Simulation summary

crystal	case	functional	remark	energy of the initial state relative to the neutral passivated site alone and H2 in the gas [eV]	energy of the transition state relative to the neutral passivated site alone and H2 in the gas [eV]	energy of the final state relative to the neutral passivated site alone and H2 in the gas [eV]
Ge dangling bond backed by two O and one Ge near the GeO2/Ge(001) interface (model 2)	1.1 Å into the amorphous GeO2 from interface 1, total charge 0, reaction: Ge-H + H′2 → Ge-H′ + HH′	r2SCAN	one path at one site in one model; not checked against measurements	0.05	2.78	0.53
threefold-coordinated N with a dangling bond (bonded to two Si and one Ga) near Si3N4/Al0.25Ga0.75N interfaces on polar Al0.25Ga0.75N faces	1.5 Å into the amorphous Si3N4 from interface 1, the metal face, (0001), of Al0.25Ga0.75N against Si3N4, total charge 0, reaction: N-H + H′2 → N-H′ + HH′	HSE06	one path at one site in one model; not checked against measurements	0.84	2.34	0.84
O dangling bond with two Hf back bonds close to the interface of amorphous HfO2 on monolayer MoS2	1.4 Å into the amorphous HfO2 from interface 2, total charge 0, reaction: O-H + H′2 → O-H′ + HH′	RPBE	one path at one site in one model; not checked against measurements	0.71	1.93	0.67